We ran DFT-HSE06 on a Luᵢ center in TlLuTe₂ (R-3m) (remark: further charges may be stable) and found that its charge-state transition level (+3/+2) referenced to the VBM is 0.05 eV, its charge-state transition level (+3/+2) under the CBM is 0.91 eV, its charge-state transition level (+2/+1) referenced to the VBM is 0.31 eV, its charge-state transition level (+2/+1) under the CBM is 0.65 eV, its charge-state transition level (+1/0) referenced to the VBM is 0.95 eV and its charge-state transition level (+1/0) under the CBM is 0.01 eV.

We ran DFT-r2SCAN on iridium-193 Mössbauer spectra of Hf₃NiIr₂Zn₂Al (Amm2) and found that its quadrupole splitting (QS) at the Ir site is 4.88 mm/s, its Ir-site Vzz is 31.6 ×10²¹ V/m² and its EFG asymmetry parameter η at the Ir site is 0.10.

When RaPbSi2O6 (Cmcm) (at 300 K) is calculated with DFT-r2SCAN, the phonon frequency at 50% of cumulative κ_lat (grain size 100 nm) is 83 cm^-1.

When Sr₂ZnPtO₆ (I4/m) is calculated with DFT-HSE06, the max. abs. magnetic moment per Pt atom (within atomic spheres) is 0.74 μ_B and the max. abs. magnetic moment per O atom (within atomic spheres) is 0.18 μ_B.

We ran r²SCAN+rVV10 with HSE06 band edges on trigonal MgO₂H₂(0001) deposited on tetragonal Bi₂OS₂(001) and found that its VBO (MgO₂H₂ − Bi₂OS₂) is -0.69 eV and its CBO (MgO₂H₂ − Bi₂OS₂) is 5.19 eV.

We ran r²SCAN+SOC on V₆CrCo (Cmmm) and found that its orbital moment μL of Co for spins parallel to the c axis is 0.025 μ_B and its mL(Co) with spins along the a direction is 0.023 μ_B.

We ran r²SCAN+SOC on YCrF6 (Fm-3m) and found that its MAE/V is -0.014 MJ/m³ and its magneto-crystalline anisotropy energy E_MCA is -0.012 meV per magnetic atom.

We ran r²SCAN with HSE06 band edges on a F_{O} center in KNb₃O₈ (Cmcm) (8f site, fractional coordinates 0, 0.43, 0.56) (remark: further charges may be stable) and found that its charge-state transition level (+1/0) under the CBM is 0.34 eV.